Simulation summary

At the r2SCAN+rVV10 level, GaN(10-10) with one F on each top Ga and one H on each top N, after 1.0 N per nm² are each replaced by 3 F (in-plane supercell area: 0.99 nm2) (remark: a rebuilt layer, which a real surface needn't reach) shows a mean net atomic charge (Bader) of added F with 1 Ga neighbors of -0.73 e and a r(F-Ga), average bond length for added F atoms bonded to 1 Ga of 1.754 Å.

At the PBE0-D3(BJ)/SMD//B3LYP-D4 level, the aqueous cleavage of the Si-N bond of SiF3-NHSi(CH3)3 (a cluster model of SiCN) by H3PO4 (3 further explicit waters, etchant at 1 mol/L, associative path) (remark: this method missed its lab check) shows a relative Gibbs energy of intermediate 4 (adduct, 25 °C, separated reactants taken as zero) of -30.2 kJ mol⁻¹ and a Gibbs energy ΔG of the post-reactive complex relative to the reactants at infinite separation (25 °C) of -61.5 kJ mol⁻¹.

At the HISS level, Sb on Si's site with added H near the interface of nitrided SiO2 on the polar faces of 4H-SiC (3.1 Å into the 4H-SiC from interface 1, the Si face, (0001), of 4H-SiC against nitrided SiO2) (remark: one site in one model; its depth differs with its charge; not checked against measurements) shows a reaction energy of defect passivation against molecular H2, with the Fermi level half the band gap above the 4H-SiC valence band edge (positive if endothermic, negative if exothermic) of 0.09 eV.

At the r2SCAN meta-GGA level, a Zn atom (bonded to 3 O; to 4 O without the defect; 3.51 Å from the defect) at an O vacancy holding one H (charge -1; as H on metal; the missing O was bonded to 1 In and 3 Zn; nearest metals Zn at 1.9 Å, Zn at 2.0 Å, Zn at 2.1 Å, In at 2.6 Å and Zn at 3.1 Å) in In-Zn-O in the amorphous phase (In:Zn at. ratio 1:5) (remark: such values missed their lab check; a learned potential made the glass; metals trap two of the electrons, and in HSE06 such forms are almost never as stable as charge +1) shows a ⁶⁷Zn quadrupolar coupling constant C_Q of 13.4 MHz and an EFG asymmetry parameter η of 0.81.

At the RPBE//rev-vdW-DF2 level, the reaction SiHCl3* → SiCl3* + H* on Si-terminated MnP-type RhSi(011) (axes b < a < c) precovered with 12.6 Si per nm² (1.58 nm² cell) (remark: the search may have missed a lower arrangement of the layer; the reactant is unbound in this method, so this means little) shows an ETS − EIS, with the adsorbed reactant as initial state of 0.50 eV.

According to PBEsol on HSE06 geometries, the complex formed by vanadium substituting for silicon and fluorine substituting for carbon in 4H-SiC (4H polytype, charge +2, spin 1, on the hexagonal site of C and the quasi-cubic site of Si, about C1 symmetry, nucleus: C with 3 Si at 1.85 to 1.86 Å and 1 V at 2.00 Å, 2.0 Å from the atom with the most spin) has a ¹³C Fermi contact term a of -11.9 MHz, a ¹³C anisotropic hyperfine parameter b (A∥ = a + 2b) of 0.49 MHz and a spin density integrated over the atom's Voronoi cell of 0.000 electrons.

According to r2SCAN meta-GGA, a Ga atom (bonded to 4 O; 3.02 Å from the defect) at interstitial H (charge -1; as a hydroxyl; nearest metals Ga at 2.5 Å, In at 2.7 Å, In at 2.8 Å, In at 3.0 Å and Ga at 3.0 Å) in In-Ga-Zn oxide (amorphous, 2:3:1 metal atomic ratio) (remark: not checked against measurements; a learned potential made the glass; it may ionize in a larger cell; metals trap two of the electrons, and in HSE06 such forms are almost never as stable as charge +1; without the cell's charged background, about 0.2 eV higher per unit of positive charge; with the core hole its sign may differ) has an initial-state Ga 1s binding energy relative to the average for gallium in the defect-free film of 0.06 eV and an initial-state Ga 1s core-level binding energy shift relative to the same atom in the defect-free structure of 0.03 eV.

At the PBEsol ΔSCF on r2SCAN+rVV10 geometries level, a surface O atom (bonded to Hf, and to Sn of the adsorbate; accepting an H bond from O; level with the adsorbate-free surface's top heavy atom) beside the adsorbed product of the step O-H* + Sn(NMe2)4 → O-Sn(NMe2)3* + HNMe2 on hydroxylated monoclinic HfO2(-111) surface (2.3 terminal OH/nm², 2.3 bridging OH/nm²) (adsorbate coverage of 0.76 per nm²) (remark: its lab check passed, but had no case like this; the product may have lower forms) shows a binding energy Eb of the oxygen 1s level with respect to the vacuum level of the surface without adsorbates (calibrated to one measured line) of 534.96 eV and an O 1s relative binding energy (substrate line set to zero) of -0.38 eV.

At the rev-vdW-DF2 level, adsorbed SiHI2 on NiSi(111) (mixed Ni/Si termination, CO precoverage 8.6 nm⁻²) (periodic surface cell of 1.16 square nanometres) (remark: this method missed its lab check on clean surfaces; the layer rearranges into a higher form than its reference, and a lower one may exist; an adsorbed state may be short-lived) shows an E_ads − E_ads(clean surface), positive if weaker of 1.77 eV.

At the LAK with a full core hole on r2SCAN geometries level, a hydroxyl's O at interstitial H (charge +1) in In-Zn-O in the amorphous phase (In:Zn at. ratio 1:2) (remark: such values missed their lab check; a learned potential made the glass; some sites aren't minima in HSE06; some sites include a lasting rearrangement of the glass) shows an O K-edge absorption onset shift relative to the same atom without the defect, maximum over 27 sites of 2.34 eV, a standard deviation (1σ) of the O K-edge absorption onset shift over 27 sites of 0.36 eV, a shift of the O K-edge absorption onset relative to the same atom without the defect, mean over the 3 sites bonded to 2 In of 2.06 eV, a site-averaged O K-edge onset shift ΔE_onset for O bonded to 2 In and 1 Zn (6 sites, relative to the same atom in the defect-free cell) of 1.78 eV, a site-averaged O K-edge onset shift ΔE_onset for O bonded to 1 In and 2 Zn (9 sites, relative to the same atom in the defect-free cell) of 1.83 eV and a shift of the O K-edge absorption onset relative to the same atom without the defect, mean over the 6 sites bonded to 3 Zn of 1.76 eV.

According to TASK, an S atom replacing the N of an N dangling bond backed by two Si, near the Si3N4 interface on polar GaN faces (2.7 Å from the Ga-face GaN (0001) interface (interface 1) into the amorphous Si3N4) (remark: one site in one model; shallow levels aren't counted) has a thermodynamically stable charge state for EF at the GaN valence band maximum of 2 e and a q (EF at GaN CBM) of 0.00 e.

According to HSE06 on r2SCAN geometries, a Ga atom (bonded to 4 O at 1.82 to 1.88 Å) in amorphous Ga2O3 (defect-free, quenched sample 8) (remark: such values missed their lab check; a learned potential made the glass) has a NQCC C_Q for Ga-71 of 12.0 MHz.

According to RPBE on r2SCAN+rVV10 geometries, a shorted thin-film capacitor of wurtzite-structured Al0.67Sc0.33N(0001) with Ti-terminated TiN(111) as top and bottom electrodes (8 cation planes thick, ordered alloy with zigzag chains of the rarer cation, rock-salt TiN strained to fit the film, single domain, with 1/3 F added for each outermost cation at its top interface) (remark: not checked against measurements; the electrode is strained by up to 5.6%; an interface reacted; a band edge is near the Fermi level in r2SCAN+rVV10, so carriers may spill into the film) has an interface-averaged electron Schottky barrier in the up-polarized state minus that in the down-polarized state of -0.10 eV.

At the r2SCAN meta-GGA level, the (Vac(Ga)–S(P)) defect complex in zinc-blende GaP [F-43m, No. 216] (ground-state configuration in each charge state) (remark: not checked against measurements) shows a relaxation volume (charge state -2, electron reservoir at the VBM) of -11.4 Å^3, a relaxation volume of the defect with charge -2, electron chemical potential at the CBM of -5.3 Å^3, a change in formation energy per unit tensile biaxial strain in the (001) plane for charge state -2 with the Fermi level at the valence band maximum of 72 meV/%, a dE_f/dε for uniaxial stress ∥ [110] (ε > 0 in tension, q = -2, EF = E_VBM, min. over orientations) of 33 meV/% and a max. dE_f/dε over orientations (uniaxial stress ∥ [110], tensile ε > 0, q = -2, EF = E_VBM) of 38 meV/%.

According to PBEsol on HSE06 geometries, an N dangling bond (backed by two Si) with Se in place of the N (charge +2; 5.3 Å into the amorphous Si3N4 from the interface; nearest its centre are Se at 0.0 Å, N at 1.9 Å and Si at 2.3 Å) in a stack of SiO2 on Si3N4 (remark: atoms' shifts narrowly missed their lab check; one small model of the interface) has a defect-induced chemical shift of the nitrogen 1s binding energy (initial state, one atom, higher-valued of 2 environments at 3.5 Å from the defect centre) of 1.32 eV, a defect-induced initial-state N 1s CLS of a single atom at 3.6 Å from the centre of the defect of 0.83 eV and a defect-induced initial-state Si 2p CLS of a single atom at 3.6 Å from the centre of the defect of 0.83 eV.

According to ωB97M-V/SMD//B3LYP-D4, the aqueous oxidation of the Si-Ge bond of SiH(GeH3)(SiH3)-GeH3 (a cluster model of SiGe) by peracetic acid (3 further explicit waters, etchant at 1 mol/L, an alternative to the lowest path found, multistep oxidation) (remark: this method missed its lab check; rough, as a constrained structure stands in for a saddle; ωB97M-V's barriers for Ge and SiGe are far above those from measured etch rates) has a Δ‡G at 25 °C (greatest increase from the reactants or any preceding local minimum) of 122.6 kJ mol⁻¹.

At the r2SCAN meta-GGA level, an Al vacancy near the interface of SiO2 on the polar faces of Al0.25Ga0.75N (1.4 Å into the Al0.25Ga0.75N from interface 2, the N face, (000-1), of Al0.25Ga0.75N against SiO2, at a site bonded to 4 N) (remark: one site in one model; the same calculation in HSE06 missed its lab check) shows an effective correlation energy U for defect charge q = -2 of 0.84 eV.

According to DD-r2SCAN, the (Zn(Si)–Te(Si)) defect complex in diamond cubic Si [Fd-3m, No. 227] (ground-state configuration in each charge state) has a relaxation volume (charge state +1, electron reservoir at the VBM) of 14.6 Å^3, a relaxation volume of the defect with charge +1, electron chemical potential at the CBM of 11.9 Å^3, a minimum dE_f/dε over defect orientations for biaxial tensile strain in the (001) plane, q = +1, EF at the VBM of -142 meV/%, an upper bound over defect orientations of the formation energy change per unit tensile biaxial strain in the (001) plane, charge +1, Fermi level at VBM of -100 meV/%, a dE_f/dε for uniaxial stress ∥ [110] (ε > 0 in tension, q = +1, EF = E_VBM, min. over orientations) of -88 meV/% and a max. dE_f/dε over orientations (uniaxial stress ∥ [110], tensile ε > 0, q = +1, EF = E_VBM) of -25 meV/%.

At the r2SCAN+rVV10 level, the band of the Si-O stretch of OH bonded to Si (mixed with the bend of OH bonded to Si; motion of the slab's own bonds; 5 modes per cell) at the reacting site before the step O-H* + Hf(OEt)4 → O-Hf(OEt)3* + EtOH on α-cristobalite SiO2(101) slab bearing 4.9 single silanols (≡Si-OH) per square nanometer of surface (slab model with a cell area of 1.6 nm²) shows an avg. bond length (stretching bonds) of 1.630 Å, a longitudinal Cartesian force constant between the bonded atoms of 26.4 eV/Å² and a weight of the assigned motion in the band of 51 %.

At the HSE06 hybrid DFT level, the (Ga(Zr)–F(O)) defect complex in baddeleyite (ZrO2) (charge -1, spin 1/2, on the O site with 3 Zr at a mean 2.09 Å, about C1 symmetry, nucleus: O with 3 Zr at 2.10 to 2.20 Å and 1 Ga at 2.27 Å, 2.27 Å from the atom with the most spin) (remark: this charge is never the stable one) shows a ¹⁷O principal hyperfine coupling constant (smallest in magnitude) of -79.6 MHz, an intermediate-magnitude principal value of the ¹⁷O hyperfine tensor of -80.0 MHz, a largest-magnitude principal value of the ¹⁷O hyperfine tensor of -98.2 MHz and a core-polarization contribution to the ¹⁷O isotropic hyperfine coupling constant of 3.59 MHz.

At the r2SCAN ΔSCF level, a Mo atom (bonded to 1 H at 1.85 Å and 10 Mo at 2.60 to 3.18 Å; bonded to the added H; in the electrode's outer plane) at H on O's site (1.8 Å into the monoclinic HfO2(010) from the electrode's outer plane) in a stack of (010)-oriented monoclinic HfO2 between (110)-oriented molybdenum electrodes with an additional 5.6 oxygen atoms per square nanometre (remark: atoms' shifts narrowly missed their lab check; one small model of the interface) shows a ΔEB(Mo 3d) relative to the same atom in the defect-free system of -0.24 eV.

At the RPBE + harmonic transition-state theory on rescaled r2SCAN geometries and vibrations level, diffusion of interstitial iodine in PtAl2 [Fm-3m, No. 225] (in its equilibrium configuration I kicks out a host Pt atom and occupies its site) (remark: not checked against measurements; the lowest interstitial has a host atom off its site, which may take a high barrier to reach; in the undisturbed crystal it would dissolve less, bind to vacancies much more strongly and perhaps move faster) shows a log₁₀[D(100 °C)/(m² s⁻¹)] of -36.7, a log₁₀[D(400 °C)/(m² s⁻¹)] of -23.1, a log₁₀[D(800 °C)/(m² s⁻¹)] of -16.9, an apparent activation energy of the diffusion coefficient at 400 °C of 2.25 eV and a log₁₀ of the diffusivity prefactor in m²/s at 400 °C of -6.3.

At the RPBE on r2SCAN geometries level, the recoil ejection of CuS from the surface of pristine Cu(111) after an uptake of 1.5 S atoms nm⁻² (kick along the outward normal to the group CuS as a whole with ligands that it shared with its neighbours, which has 9 Cu-Cu and 2 S-Cu bonds to the surface and whose Cu lies 1.60 Å below the highest atom, 0.66 nm² cell at 0 K) (remark: the same calculation in r2SCAN missed its lab check on differences between elements' cohesive energies) shows an energy to remove a neutral CuS fragment to infinity without any relaxation of 4.62 eV.

According to rev-vdW-DF2//r2SCAN+rVV10, a neutral S atom on Si's site in clean Si(001)-2×1 with its top two layers of Ge (2.36 nm² simulation cell) (remark: r2SCAN+rVV10 missed its lab check; includes a rearrangement of the surface; may include the trapping of the dopant's carrier) has an E_seg(9→4), site below a dimer row, negative = favourable of -1.27 eV.